Computed values

According to transition-state theory on HSE06-D3(BJ)//r2SCAN+rVV10, WF6 adsorbed on a full inhibitor layer of acetic acid (bound by AcOH + OH* → C2H3O2* + H2O; 3.4 per nm²), less one molecule per cell, on a-SiO2 (4.1 OH/nm²) (1.45 nm² cell, gas at 10 Pa) (remark: not checked against measurements; one patch of a glass that a learned potential made; the slab has a lower form; with estimated vibrations) has a log10 of the equilibrium fractional coverage by the intact molecule at 400 °C, ignoring reactions of -9.3.
At the transition-state theory on r2SCAN+rVV10 level, H2 adsorbed on Cu2O(100) with 5.6 bridging OH per nm² (a model of copper's native oxide), carrying the product of O-H* + MoCl5 → O-MoCl4* + HCl (1.43 nm² cell, gas at 10 Pa) (remark: not checked against measurements) shows a log10 of the equilibrium fractional coverage by the intact molecule at 250 °C, ignoring reactions of -8.7.
According to transition-state theory on r2SCAN+rVV10, RuO4 adsorbed on a full inhibitor layer of hexafluoroacetylacetone (enol) (bound by Hhfac → C5HO2F6* + ½ H2; 2.5 per nm²), less one molecule per cell, on pristine Ru(0001) (1.57 nm² cell, gas at 10 Pa) (remark: not checked against measurements; with estimated vibrations) has a log10 of the equilibrium fractional coverage by the intact molecule at 250 °C, ignoring reactions of 0.0.
According to transition-state theory on HSE06-D3(BJ)//r2SCAN+rVV10, tetrakis(dimethylamido)hafnium adsorbed on a full inhibitor layer of bis(dimethylamino)dimethylsilane (bound by SiMe2(NMe2)2 + H* → SiC4H12N* + C2H7N; 2.0 per nm²) on a-TiO2 (4.1 OH/nm²) (1.46 nm² cell, gas at 10 Pa) (remark: not checked against measurements; one patch of a glass that a learned potential made; with estimated vibrations) has a log10 of the equilibrium fractional coverage by the intact molecule at 250 °C, ignoring reactions of -6.4.
According to transition-state theory on r2SCAN+rVV10, MoO2Cl2 adsorbed on a full inhibitor layer of 3-hexyne (bound by hexyne → C6H9* + ½ H2; 2.8 per nm²), less one molecule per cell, on bare (100) face of TiN (1.78 nm² cell, gas at 10 Pa) (remark: not checked against measurements; its electronic state is in doubt; with estimated vibrations) has a log10 of the equilibrium fractional coverage by the intact molecule at 400 °C, ignoring reactions of 0.0.
At the transition-state theory on optB88-vdW//r2SCAN+rVV10 level, HfI4 adsorbed on a full inhibitor layer of ethanol (bound by EtOH → C2H5O* + ½ H2; 6.7 per nm²) on pristine W(110) (1.48 nm² cell, gas at 10 Pa) (remark: not checked against measurements; with estimated vibrations) shows a log10 of the equilibrium fractional coverage by the intact molecule at 250 °C, ignoring reactions of -7.7.
According to transition-state theory on optB88-vdW//r2SCAN+rVV10, MoO2Cl2 adsorbed on a full inhibitor layer of butylphosphonic acid (bound by BuPO3H2 + OH* → PC4H10O3* + H2O; 5.4 per nm²) on a-Al2O3 (7.2 OH/nm²) (1.11 nm² cell, gas at 10 Pa) (remark: not checked against measurements; one patch of a glass that a learned potential made; the reference layer relaxed to a lower form; the slab has a lower form; with estimated vibrations) has a log10 of the equilibrium fractional coverage by the intact molecule at 400 °C, ignoring reactions of -9.2.
At the transition-state theory on optB88-vdW//r2SCAN+rVV10 level, HfCl4 adsorbed on a full inhibitor layer of butanal (bound by butanal → C4H7O* + ½ H2; 6.1 per nm²), less one molecule per cell, on pristine Co(0001) (1.47 nm² cell, gas at 10 Pa) (remark: not checked against measurements; the reference layer relaxed to a lower form; with estimated vibrations) shows a log10 of the equilibrium fractional coverage by the intact molecule at 250 °C, ignoring reactions of -10.4.
At the transition-state theory on optB88-vdW//r2SCAN+rVV10 level, HfCl4 adsorbed on a full inhibitor layer of pivalic acid (bound by tBuCOOH → C5H9O2* + ½ H2; 3.4 per nm²) on bare Cu(111) (1.48 nm² cell, gas at 10 Pa) (remark: not checked against measurements; with estimated vibrations) shows a log10 of the equilibrium fractional coverage by the intact molecule at 250 °C, ignoring reactions of -9.0.
At the transition-state theory on r2SCAN+rVV10 level, tetrakis(dimethylamido)hafnium adsorbed on a full inhibitor layer of 3-hexyne (bound by hexyne → C6H9* + ½ H2; 3.3 per nm²) on pristine Mo(110) (1.54 nm² cell, gas at 10 Pa) (remark: not checked against measurements; with estimated vibrations) shows a log10 of the equilibrium fractional coverage by the intact molecule at 250 °C, ignoring reactions of -8.7.
At the transition-state theory on r2SCAN+rVV10 level, H2 adsorbed on amorphous WO3 with 4.1 OH per nm² (a model of tungsten's native oxide), carrying the product of O-H* + MoO2Cl2 → O-MoO2Cl* + HCl (1.46 nm² cell, gas at 10 Pa) (remark: not checked against measurements; one patch of a glass that a learned potential made; the precursor's own reaction is doubtful) shows a log10 of the equilibrium fractional coverage by the intact molecule at 250 °C, ignoring reactions of -7.2.
At the transition-state theory on HSE06-D3(BJ)//r2SCAN+rVV10 level, bis(cyclopentadienyl)dihydridomolybdenum adsorbed on β-phase Si3N4(0001) covered by 6.0 OH and 6.0 NH per nm² (1.50 nm² cell, gas at 10 Pa) (remark: not checked against measurements; the slab has a lower form) shows a log10 of the equilibrium fractional coverage by the intact molecule at 250 °C, ignoring reactions of -5.3.
At the transition-state theory on HSE06-D3(BJ)//r2SCAN+rVV10 level, HfI4 adsorbed on hydroxylated monoclinic ZrO2(-111), with 4.5 bridging OH per nm² (1.33 nm² cell, gas at 10 Pa) (remark: not checked against measurements; includes a rearrangement of the surface) shows a log10 of the equilibrium fractional coverage by the intact molecule at 250 °C, ignoring reactions of 0.0.
At the transition-state theory on rev-vdW-DF2//r2SCAN+rVV10 level, tetrakis(ethylmethylamido)hafnium adsorbed on a full inhibitor layer of aniline (bound by aniline + OH* → C6H6N* + H2O; 4.2 per nm²), less one molecule per cell, on amorphous HfO2 with 6.7 OH per nm² (1.19 nm² cell, gas at 10 Pa) (remark: not checked against measurements; crowded by its periodic images; one patch of a glass that a learned potential made; with estimated vibrations) shows a log10 of the equilibrium fractional coverage by the intact molecule at 250 °C, ignoring reactions of -9.8.
At the transition-state theory on r2SCAN+rVV10 level, tetrakis(dimethylamido)molybdenum adsorbed on bare Pt(111) (1.07 nm² cell, gas at 10 Pa) (remark: its electronic state is in doubt) shows a log10 of the equilibrium fractional coverage by the intact molecule at 250 °C, ignoring reactions of 0.0.
At the transition-state theory on r2SCAN+rVV10 level, bis(ethylcyclopentadienyl)ruthenium adsorbed on a full inhibitor layer of acetic acid (bound by AcOH + OH* → C2H3O2* + H2O; 5.7 per nm²), less one molecule per cell, on OH-terminated wz-CoO(0001), 5.7 bridge-bonded OH per nm², a model for cobalt's native oxide (1.40 nm² cell, gas at 10 Pa) (remark: not checked against measurements; with estimated vibrations) shows a log10 of the equilibrium fractional coverage by the intact molecule at 250 °C, ignoring reactions of -7.1.